aluminum nitride, Sr replacing Al, charge +1, spin 1, about Cs symmetry, nucleus: Al with 4 N at 1.85 to 1.90 Å, 1.9 Å from the atom with the most spin, mean of 4 alike; PBEsol on HSE06 geometries; ²⁷Al quadrupolar coupling constant 5.15 MHz; ∫(ρ↑ − ρ↓) dV over the atom's Voronoi cell -0.002 electrons